Simulation summary

r2SCAN+rVV10 on rescaled rev-vdW-DF2 geometries gives a layer of atomic N on the ferromagnetic Co(0001) surface (4.2 N atoms/nm²) (remark: the same calculation in rev-vdW-DF2 missed its lab check on pure metals) a mean adsorption energy per N atom, N taken from gaseous NH₃ minus 3/2 H₂, negative if exothermic of 0.87 eV.